Computed values

crystal, system, method, remark, "solute-induced change in the work of separation per solute atom in the Rice-Wang model, solute staying where cleavage leaves it (negative = embrittling) [eV]"
Bi solute at a Σ17 [001](410) symmetric tilt GB in fcc Cu, solute coverage of one atom per 0.79 nm², RPBE, only its sign in r2SCAN was checked against measurements, -0.74